Calculated properties

## free-standing ZrO2 slab (parent phase: antipolar orthorhombic Pbca, orientation: (001), cation layers: 6), orientation given for a 10.1 × 5.3 × 5.1 Å bulk cell, top and bottom each with 2 × (O exchanged for 2 F) per 53 Å²
r2SCAN+rVV10 results
remark: not checked against measurements
average cation–F bond length for surface F coordinated to 1 cation: 1.92 Å
mean Bader charge on surface fluorine atoms coordinated to 1 cation: -0.70 e
⟨M–F⟩ bond length of 2-coordinated surface F atoms: 2.16 Å
Bader partial charge averaged over surface fluorine atoms bridging 2 cations: -0.76 e
⟨M–O⟩ bond length of 2-coordinated surface O atoms: 1.98 Å
Bader partial charge averaged over surface oxygen atoms bridging 2 cations: -1.27 e